## amorphous InGaZnO4 of low density (4.75 g/cm³), O atom (bonded to 2 Ga and 1 Zn; 2.86 Å from the defect) at an O vacancy (charge 0; the missing O was bonded to 2 Ga and 1 Zn; nearest metals Zn at 1.3 Å, Ga at 1.6 Å, Ga at 1.7 Å, Ga at 3.5 Å and In at 3.8 Å)
r2SCAN results
remark: not checked against measurements; a learned potential made the glass; with the core hole its sign may differ
initial-state O 1s core-level binding energy shift relative to the O average in the defect-free film: 0.34 eV
initial-state ΔBE(O 1s) vs. the same atom without the defect: 0.13 eV

## bare monoclinic HfO2(-111), ordered monolayer of the thiol C11H22S (R-SH → RS* + H*, R = undec-10-enyl, H* on a surface anion)
optB88-vdW on rev-vdW-DF2 geometries results
remark: this kind of calculation missed its lab check; at one density or more, protons moved, so the layer isn't quite the equation's product
optimal packing density in terms of energy per molecule, comparing 2.29 and 4.58: 2.29 molecules/nm²

## Ni(CO)3* → Ni(CO)2* + CO* on Ni/Si-terminated NiSi(111)
optB88-vdW//rev-vdW-DF2 results
remark: the same calculation in rev-vdW-DF2 missed its lab check
energy barrier for the surface reaction from the adsorbed initial state: 0.00 eV

## N on O's site in amorphous In-Ga-Zn oxide (In:Ga:Zn = 3:1:1), at an O site originally bonded to Ga at 1.87 Å, In at 2.18 Å, In at 2.25 Å, In at 2.30 Å
DD-PBE0 results
remark: a learned potential made the glass; not checked against measurements, and a related check on crystals missed; one site in one model
(+/-) charge transition level below the CBM: 1.31 eV
(+/-) charge transition level above the VBM: 1.70 eV

## the reaction MoHCp(CO)3(g) + 10 N2O(g) → Mo(s) + 5 CO2(g) + 3 CO(g) + 3 H2(g) + 10 N2(g)
optB88-vdW//rev-vdW-DF2 results
remark: this method missed its lab check, putting depositions too far uphill
reaction energy from total electronic energies: -21.27 eV
Gibbs free energy of reaction at 200 °C and 1 bar partial pressure of each gas: -29.02 eV
Gibbs free energy of reaction at 300 °C and 1 bar partial pressure of each gas: -30.41 eV
Gibbs free energy of reaction at 400 °C and 1 bar partial pressure of each gas: -31.83 eV

## the gas-phase dissociative electron attachment e⁻ + tBu-amd → CH3CNC(CH3)3 + NtBu⁻, parent molecule: the neutral radical of the N,N'-di-tert-butylacetamidinato ligand
r²SCAN-D4//ωB97X-D3(BJ) results
remark: not checked against measurements
thermochemical onset at 0 K: 2.71 eV

## free-standing (01-12)-cut membrane of corundum-structured Ga2O3 (R-3c) comprising 14 cationic layers, clean slab, indexed to a 5.0 × 5.0 × 13.4 Å bulk cell
r²SCAN+rVV10 results
remark: not checked against measurements; the k-mesh can miss a band edge
electron affinity E_vac − EC (bulk EC, avg. of both faces): 3.82 eV

## a-InGaZnO (In:Ga:Zn = 5:1:3), In atom (bonded to 6 O at 2.03 to 2.50 Å), sample 2, generated by quenching, no defect introduced
HSE06 on r²SCAN geometries results
remark: such values missed their lab check, which had only other elements; a learned potential made the glass
¹¹⁵In C_Q: -354 MHz

## HI/anatase-TiO2(101), clean surface, coverage 0.86 per nm², reacted: split into I (on Ti) and H (on O), 1 I-H bond opened
HSE06-D3//r²SCAN+rVV10 results
remark: not checked against measurements; other products may be lower
adsorption energy with surface reaction, referenced to the gas-phase molecule (exothermic negative): -1.23 eV

## reaction Rh(acac)3* → Rh(CH3C(O)CHC(CH2)O)(acac)2* + H* on Rh(111) precovered with 3.8 CO per nm², 1.57 nm² cell, acac: acetylacetonate
RPBE//rev-vdW-DF2 results
remark: the barrier may be too high, as the path starts above the reactants' lowest state; the reactant is unbound in this method, so this means little
energy barrier for the surface reaction from the adsorbed initial state: 0.15 eV

## NiAl(110)/w-AlN(0001)/NiAl(110) heterostructure under short-circuit boundary conditions, thickness = 8 cation planes, misfit strain applied to the CsCl-type NiAl electrodes, abrupt interfaces and a single domain assumed
RPBE on r²SCAN+rVV10 geometries results
remark: the same calculation in HSE06 missed its lab check; the electrode is strained by up to 6.0%
electron Schottky barrier height with polarization pointing away from the interface: 1.95 eV
electron barrier height for polarization directed toward the interface: 2.39 eV
p-type SBH (polarization away from the interface): 2.41 eV
φBp at the interface where P points from the film into the electrode: 1.96 eV

## single Si vacancy at the Si-terminated R-3m-CaSi2(0001) surface, bulk-terminated, minimum-surface-energy termination
r2SCAN results
remark: this method missed its lab check on pure metals' adatoms; this ideal face wouldn't be stable in equilibrium
migration energy: 0.41 eV
total activation energy of diffusion (E_form + E_mig), stoichiometric crystal at 300 °C: 1.49 eV

## gaseous Fe(CO)4(OH2)⁺, doublet, cation of: aquatetracarbonyliron
r²SCAN-D4//ωB97X-D3(BJ) results
electronic energy of the quartet relative to the doublet: 1.17 eV

## amorphous SiO2 with 4.1 OH/nm², reaction O-H* + Si(nPr)Cl3 → O-Si(nPr)Cl2* + HCl (first ligand exchange), 1.45 nm² simulation cell
transition-state theory on r²SCAN+rVV10 results
remark: this method missed its lab check on barriers; a higher saddle may lie on the way; one patch of a glass that a learned potential made
log10(k/s⁻¹) from the adsorbed state at 300 °C: 0.7
log10(k/s⁻¹) from the adsorbed state at 400 °C: 2.3

## tungsten trioxide (space group P21/c, no. 14), substitutional Cl on the O site, 4e site, 2-fold W coordination, ⟨d⟩ = 1.97 Å
DD-RSH-CAM results
shortest Cl–W separation, defect charge +1: 2.36 Å
off-center displacement of Cl (charge state +1): 0.66 Å
shortest Cl–W separation, defect charge 0: 2.37 Å
off-center displacement of Cl (charge state 0): 0.68 Å

## a shorted capacitor of tetragonal (P4mm) PbTiO3 (001) between Rh(001) electrodes, 17 cation planes thick, ending in PbO, fcc Rh strained to fit the film, abrupt single-domain model
LDA on r²SCAN+rVV10 geometries results
remark: not checked against measurements
normal component of the electric field within the film (negative if directed against the polarisation): -0.7 MV/cm

## reaction RhH(g) → Rh(g) + H(g)
CCSD(T)//ωB97X-D3(BJ) results
remark: not checked against measurements; a ground state's spin is unsure; an atom's spin-orbit lowering may be too small
D_0: 2.88 eV

## distorted, bare (100) slab of cubic TaN, C atom (in CF2; bonded to 2 F, and to Ta of the surface) of reacted CF4 (split into CF2 (on Ta) and 2 × F (on Ta)), adsorbed at a surface density of 0.65 × 10¹⁴ per cm²
r²SCAN on r²SCAN+rVV10 geometries results
remark: the thin slab distorts; the surface is metastable, as it has a lower form; other products may be lower
C Bader charge (ground state): 0.95 e
q_Bader(C) with the core hole (hole charge included): 0.28 e
increase in the adsorbate's Bader electron population with the core hole (an overestimate of the charge transfer): 1.13

## Si(111) with a full layer of H, one on each top Si atom, etch step (*Si)SiCl3 + Cl(g) → *Si• + SiCl4(g) (Cl• breaking the last Si-Si back bond), in-plane supercell area: 1.15 nm2
r²SCAN+rVV10 results
remark: the saddle covers only part of the step; the saddle may be that of another motion; without the halogen atom's spin-orbit coupling
zero-point energy correction to the transition-state energy, relative to the separated reactants: 0.01 eV

## m-ZrO2 (P21/c) with Si on 12.5% of cation sites, layered dopant ordering in contiguous cation planes normal to the polar-phase c axis, unstrained Zr28Si4O64 supercell
r2SCAN results
remark: not checked against measurements; the monoclinic phase is strongly distorted
pseudocubic lattice parameter, shortest axis: 5.036 Å
intermediate pseudocubic lattice parameter: 5.152 Å
longest pseudocubic lattice parameter: 5.394 Å

## bixbyite In2O3 (space group Ia-3), Li on In's site, C2-symmetric In site, charge -2, no free-carrier scattering, 1e20 defects/cm³
r²SCAN + T-matrix and Boltzmann transport results
remark: this method missed its lab check on dopants that give free carriers; the change in the bonds probably reaches beyond the atoms calculated; rough, as an atom is too loosely held to be harmonic
mean phonon-defect scattering rate at 0.5 THz (mass perturbation only): 0.013 ns⁻¹
mean phonon-defect scattering rate at 1 THz (mass perturbation only): 0.20 ns⁻¹
mean phonon-defect scattering rate at 1.5 THz (mass perturbation only): 0.91 ns⁻¹
mean phonon-defect scattering rate at 2 THz (mass perturbation only): 2.6 ns⁻¹
mean phonon-defect scattering rate at 3 THz (mass perturbation only): 11 ns⁻¹
mean phonon-defect scattering rate at 4 THz (mass perturbation only): 36 ns⁻¹

## protolytic elimination of CH4 from Al(CH3)3 + N2H4 to form Al(NH2NH)(CH3)2 in the gas phase
ωB97X-D3(BJ) results
change in entropy from reactants to products at 298 K and 1 bar: -28.6 J/(mol K)
change in zero-point energy on reaction: -0.3 kJ/mol

## SOBr⁻(g) → SO(g) + Br⁻(g)
ωB97M-V//ωB97X-D3(BJ) results
remark: not checked against measurements; a ground state's spin is unsure
dissociation energy D_0: 0.53 eV

## gas-phase reaction HfCpCl3 + cyclo[NHSiH2NHSiH2] → Hf(NHSiH2NHSiH2Cl)CpCl2, second reactant: a molecular model of a silazane ring of two Si; surface modeled: silicon nitride
ωB97X-D3(BJ) results
remark: the new group bends back onto the metal, which a surface may not allow; a structure keeps a stray imaginary mode
change in entropy from reactants to products at 298 K and 1 bar: -188.3 J/(mol K)
change in zero-point energy on reaction: 9.8 kJ/mol

## gaseous [CoI2]2
ωB97M(2)//PBE0-D3(BJ) results
remark: a ground state's spin is unsure
energy of the septet relative to the singlet: 4.8 kJ/mol

## amorphous In-Ga-Zn oxide (In:Ga:Zn = 3:2:1), O atom (bonded to 3 In and 1 Ga; 3.33 Å from the defect) at an O vacancy holding one H (charge +1; as H on metal; the missing O was bonded to 3 In and 1 Ga; nearest metals In at 1.9 Å, In at 2.2 Å, In at 2.6 Å, Ga at 2.7 Å and In at 3.8 Å)
LAK on r²SCAN geometries results
remark: such values missed their lab check; a learned potential made the glass
oxygen-17 quadrupolar coupling C_Q: 1.77 MHz

## SiHC(CH3)(NCH3)2/Co(0001)
rev-vdW-DF2 results
remark: this method missed its lab check; some starts fell apart, so it may be short-lived
E_f (vs. CH4(g), NH3(g), SiH4(g), H2(g)): 3.77 eV

## CH2CC(ads) → CHCC(ads) + H(ads) on Al-terminated θ-phase CuAl2(001)
rev-vdW-DF2 results
remark: not checked against measurements; the surface itself rearranges
reaction energy with each species adsorbed separately: 0.61 eV

## C4H6NO4⁻(aq), singlet, protonated at amine N; ligand, in any protonation state: L-aspartate
ωB97M-V/SMD//B3LYP-D4 with 12 explicit outer waters results
avg. total IAO charge on outer H₂O: -0.39 e

## reaction Ir(hfac)* + O* → Ir* + CF3C(O)2CHC(CF3)O* on Ir(211), hfac: hexafluoroacetylacetonate
RPBE//rev-vdW-DF2 results
remark: this method puts whole depositions too far uphill
reaction energy with each species adsorbed separately: 1.15 eV

## (NH2 + H)/GaN(10-10) (one Ga-NH2 bond per top Ga, one N-H bond per top N), surface N atom (bonded to H and Ga, and to Mo of the adsorbate; 0.1 Å above the adsorbate-free surface's top heavy atom) beside the adsorbed product of the step N-H* + MoO2Cl2 → N-MoO2Cl* + HCl, adsorbed at a surface density of 1.01 × 10¹⁴ per cm²
PBEsol ΔSCF on r²SCAN+rVV10 geometries results
remark: its lab check passed, but had no case like this; the product may have lower forms
N 1s core-level binding energy (CLBE, from the surface's pre-adsorption vacuum level, aligned to one measured peak): 401.61 eV
N 1s binding energy shift relative to the substrate peak: 0.38 eV

## amorphous Ga-Zn oxide (Ga:Zn = 5:1), O atom (bonded to 2 Ga and 1 Zn at 1.85 to 2.12 Å), defect-free, quenched sample 1
LAK on r²SCAN geometries results
remark: such values missed their lab check; a learned potential made the glass
oxygen-17 quadrupolar coupling C_Q: 5.43 MHz